DFT results

Compound	System	Method	¹³C Fermi contact term a [MHz]	Anisotropic ¹³C HFC A_aniso (A∥ = A_iso + 2A_aniso) [MHz]	Atomic spin population (Voronoi partitioning) [electrons]
4H-carborundum	pair made of P replacing Si and O replacing C, 4H polytype, charge +2, spin 1/2, on the hexagonal site of C and the quasi-cubic site of Si, about Cs symmetry, nucleus: C with 4 Si at 1.87 to 1.90 Å, 4.57 Å from the atom with the most spin, mean of 2 alike	PBEsol on HSE06 geometries	13.6	1.84	0.019